DFT results

trigonal MoSiC2 [P3m1], (10-10) plane strained biaxially by +3%; r2SCAN meta-GGA; mean Fermi velocity: 3.563 10⁵ m/s; energy relative to the unstrained cell: 28.55 meV/atom; mean in-plane stress, positive in tension: 12.59 GPa
SnGeN2 [Ima2]; PET-OMAD-S (machine-learned potential); volume: 13.8 Å³ per atom
C15 SrPd2 [Fd-3m], on the lattice of SrRh2; PET-MAD-S 1.6 (machine-learned potential); lowest optical phonon at the zone centre (negative if imaginary): 80.26 cm⁻¹
monoclinic ordered PdGe0.25Si0.75 [Pm]; SevenNet-0 (machine-learned potential) (remark: doubtful: it relaxed to a cell whose proportions differ from the given one's by over 8%); lowest optical phonon at the zone centre (negative if imaginary): 64.79 cm⁻¹
hexagonal MoZrNb2Ta2N6 [P-6], cell parameters taken from Ta2Nb2VMoN6; r2SCAN meta-GGA; mean distance to the nearest neighbour: 2.053 Å; mean distance from the Zr site to its 6 nearest neighbours: 2.180 Å
Sn2SeCTe5 [P3m1]; rev-vdW-DF2; energy of formation: 0.37 eV per atom
rhombohedral PdNi [R-3m]; DFT-LDA; density: 11.09 g/cm³; mean distance to the nearest neighbour: 2.563 Å; lattice constant a: 2.630 Å; lattice constant c: 12.39 Å; mean distance from the Pd site to its 12 nearest neighbours: 2.596 Å
Sb2Se3, sheet; r2SCAN+D4; calculated smallest direct gap: 1.042 eV
orthorhombic Sb2SSeI2 [Pmn2_1], (001) plane strained biaxially by -3%; r2SCAN+D3(BJ); calculated band gap: 1.61 eV
LiGaAsCl [I212121]; GGA-PBE; energy of formation: -0.75 eV per atom
trigonal InY2N3 [P-3m1]; GGA-PBEsol (remark: doubtful); hole mass (harmonic mean over directions): 0.552 m_e
orthorhombic Al9Ta2Ti [Fmmm], (001) plane strained biaxially by +1.5%; EAM (force field) (remark: without LO-TO splitting); top optical phonon: 307 cm⁻¹
trigonal Sc2YN3 [P-3m1]; r2SCAN meta-GGA; volume: 12.5 Å³ per atom
Au7Cu3 [C2], -3% biaxial strain in the (100) plane; SevenNet-l3i5 (machine-learned potential); energy relative to the unstrained cell: 11.11 meV/atom; mean in-plane stress, positive in tension: -3.341 GPa
montroydite (HgO) [Pnma]; r2SCAN+D3(BJ); calculated smallest direct gap: 1.819 eV
Zr2Mn3Si4 [Cmce]; GGA-PBE; energy of formation: -0.58 eV per atom
tetragonal VPO5 [P4/nmm]; HSE03; calculated smallest direct gap: 3.042 eV
Ti3SeS2 [P-6m2], +0.5% uniaxial strain along [0001]; GGA-PBE; lattice constant a: 3.312 Å; lattice constant c: 9.897 Å; density: 5.062 g/cm³; mean distance to the nearest neighbour: 2.506 Å; shortest distance from S to its first shell of neighbours: 2.487 Å; longest distance from S to its first shell of neighbours: 2.498 Å
Cs2LiInCl6 [P4/mmm]; MACE-MPA-0 (machine-learned potential) (remark: doubtful: it relaxed to a cell whose proportions differ from the given one's by over 8%); bulk modulus: 15 GPa
orthorhombic ordered Sn0.5Si0.5O2 [C222_1], cell parameters taken from GeSiO4; B3LYP; calculated band gap: 4.87 eV
monoclinic Ni6PtIrSi8 [Pm]; MACE-MPA-0 (machine-learned potential); volume: 12.8 Å³ per atom
simple cubic Si, (111) plane strained biaxially by +1%; GGA-PBEsol; lattice constant a: 2.520 Å; density: 2.914 g/cm³; mean distance to the nearest neighbour: 2.520 Å; shortest distance from Si to its first shell of neighbours: 2.520 Å; longest distance from Si to its first shell of neighbours: 2.520 Å; strain normal to the (111) plane: -1.379 % [measured: unstrained Si (diamond, Fd-3m): density = 2.329 g/cm³ (300 K)]
Ca2MgZn3O6 [R3]; GGA-PBE; energy of formation: -2.08 eV per atom
trigonal Ga2ScBN4 [P3m1]; PET-MAD-S 1.6 (machine-learned potential); volume: 10.9 Å³ per atom
tetragonal Ga6P5As [P-4m2], ε_[100] = -1%, uniaxial; GFN1-xTB (tight binding); energy relative to the unstrained cell: 0.703 meV/atom; uniaxial stress, positive in tension: -1.004 GPa
WMo3Se8 [Pmm2], -3.6% biaxial strain in the (010) plane; rev-vdW-DF2; energy relative to the unstrained cell: 39.37 meV/atom; mean in-plane stress, positive in tension: -8.861 GPa
ordered Sn0.5Ge0.5O2, sheet; GGA-PBEsol; mean distance to the nearest neighbour: 1.963 Å; height between the outermost atoms: 1.997 Å; lattice constant a: 3.031 Å; lattice constant b: 5.259 Å; mean distance from the O site to its 3 nearest neighbours: 2.014 Å
Pt3Zn3Sn2 [Pm], +3.6% shear strain between [010] and [100]; BLYP (remark: doubtful: it relaxed to a cell whose proportions differ from the given one's by over 8%); density of states within about 0.2 eV of the Fermi level: 0.333 states/eV per atom; energy relative to the unstrained cell: 3.195 meV/atom; shear stress: 1.480 GPa
W3MoIr2Cu2 [Pm]; r2SCAN meta-GGA; shortest distance from Cu to its first shell of neighbours: 2.677 Å; longest distance from Cu to its first shell of neighbours: 2.822 Å
orthorhombic ordered Cu3Sn0.5Ge0.5 [Pmm2], ε_[001] = +3%, uniaxial; GGA-PBE; volume: 14.0 Å³ per atom
trigonal Ga3InN3As [P3m1], ε_[0001] = +1.2%, uniaxial; GGA-PBEsol; density of states within about 0.2 eV of the Fermi level: 0.117 states/eV per atom; energy relative to the unstrained cell: 1.010 meV/atom; uniaxial stress, positive in tension: 2.135 GPa
orthorhombic Mo3TiS4Se4 [Pmm2], +3% equibiaxial strain in (010), other strain components zero; r2SCAN meta-GGA; calculated band gap: 0.00 eV